Computed values

Co$_3$Ru$_3$Ta$_2$ (Fmmm, No. 69)
functional: LDA
volume per atom: 12.8 Å³/atom

GeSi (P-6m2, No. 187), (0001)-plane biaxial strain: -0.5%
functional: Tersoff (force field)
volume per atom: 21.1 Å³/atom

GaIn$_3$N$_4$ (I-42m, No. 121), (001)-plane biaxial strain: +1%
functional: PET-MAD-S 1.6 (machine-learned potential)
volume per atom: 14.5 Å³/atom

Al$_2$AsP (P3m1, No. 156), (0001)-plane biaxial strain: -2.4%
functional: PET-OMAD-S (machine-learned potential)
volume per atom: 20.9 Å³/atom

PdRb$_2$S$_2$ (Immm, No. 71)
functional: PBEsol
volume per atom: 25.6 Å³/atom

Ba$_2$Ge$_4$Ni$_2$SbSn (Amm2, No. 38)
functional: HSE03+SOC
volume per atom: 22.1 Å³/atom

WIr7 (Fm-3m)
functional: LDA
volume per atom: 13.9 Å³/atom

BCTa$_2$ (P-6m2, No. 187)
functional: HSE06
volume per atom: 13.6 Å³/atom

NbMo5W2 (P-4m2)
functional: HSE06
volume per atom: 16.0 Å³/atom

CSiTiV (Pmm2, No. 25)
functional: PBEsol
volume per atom: 12.4 Å³/atom

BeHMgSb (P3m1, No. 156)
functional: r2SCAN
volume per atom: 15.5 Å³/atom

AuBr$_3$ClRb$_2$ (Amm2, No. 38)
functional: HISS
volume per atom: 36.8 Å³/atom

NbPd2 (Immm), -2% biaxial strain in the (100) plane
functional: OFR2
volume per atom: 15.1 Å³/atom

AlGa$_2$Y$_4$ (R-3m, No. 166)
functional: r2SCAN
volume per atom: 25.5 Å³/atom

Lu$_2$Mn$_3$NiSn$_4$ (C222, No. 21)
functional: PBEsol
volume per atom: 19.3 Å³/atom

Cd$_2$Hg$_2$Se$_3$Te (Pm, No. 6), (100)-plane biaxial strain: +1.5%
functional: r2SCAN
volume per atom: 31.3 Å³/atom